We ran optB86b-vdW on Au-site Y (Y_Au) (next to 10 Au and 2 Sn) in Au5Sn (space group R32) (on 1 of 20 sublattice sites) and found that its average DOS within approximately ±0.4 eV of the Fermi level is 0.323 states/eV per atom.
When pentatitanium trisilicide (Ti5Si3) (space group P63/mcm) is calculated with MS-PBEl, the average DOS within approximately ±0.4 eV of the Fermi level is 0.642 states/eV per atom.
We ran HISS on the (100) surface of VRh2Ga (space group I4/mmm) (5.9 Å film) and found that its average DOS within approximately ±0.2 eV of the Fermi level is 0.271 states/eV per atom, its DOS spin polarization near EF is 15.13 % and its maximum local spin moment is 2.368 μB.
When a (001)-oriented surface of sodium chloride (NaCl) (5.6 Å thick film) is calculated with PBEsol+D3(BJ), the ionization potential (IP) is 6.85 eV. As measured, NaCl (Fm-3m) has an ionisation energy of 8.54 eV (photoelectric threshold).